According to r²SCAN, Ba2LuO3(O2) (space group Pmn21) (remark: the magnetic order is undecided) has a magnetic moment per atom of 0.12 μB/atom.

According to r²SCAN, CaMn3Pt2 (space group P6/mmm) has a magnetic moment per atom of 0.00 μB/atom.

At the PBEsol level, MgZrCo4 (space group F-43m) shows a maximum on-site magnetic moment of 0.92 μ_B, a magnetisation μ0M of 0.48 T, a modulus of the electron spin polarization P(EF) of 47 % and an energy advantage of parallel spin alignment over the best alternative arrangement of 11 meV per magnetic atom.

At the r²SCAN level, Na2Mn2GeTe5 (space group Pnma) shows a heat of formation of -0.56 eV atom⁻¹.